Computed values

r²SCAN predicts that CaNi4Ir in Cmmm has an ω_p of 3.82 eV, a √⟨v_F²⟩ of 2.88 ×10⁵ m/s, a ρ_0 × λ of 10.8 ×10⁻¹⁶ Ω m², a ħω_p,min of 3.27 eV, a maximum plasma frequency of 4.30 eV and a ρλ product along the best axis of 9.62 ×10⁻¹⁶ Ω m².
r²SCAN predicts that Ca2Ag2Au3 in C2/m has an ω_p of 4.91 eV, a √⟨v_F²⟩ of 8.31 ×10⁵ m/s, a ρ_0 × λ of 18.0 ×10⁻¹⁶ Ω m², a ħω_p,min of 4.09 eV, a maximum plasma frequency of 5.47 eV and a ρλ product along the best axis of 15.3 ×10⁻¹⁶ Ω m².